First-principles data

r²SCAN+rVV10 predicts that the band of the Si-O stretch of OH bonded to Hf and Si (one mode per cell) at the reacting site after the step O-HfCl3* + glycol → O-HfCl2(OCH2CH2OH)* + HCl (earlier: HfCl4 binds at O-H and loses Cl as HCl) on low-cristobalite SiO2(101) (single-silanol coverage: 4.9 nm⁻²) (simulation cell of 1.6 nm²) (remark: the product may have lower forms) has an average length of the bonds undergoing the stretching vibration of 1.676 Å and an interatomic force constant along the bond axis, from the Cartesian Hessian of 18.8 eV/Å².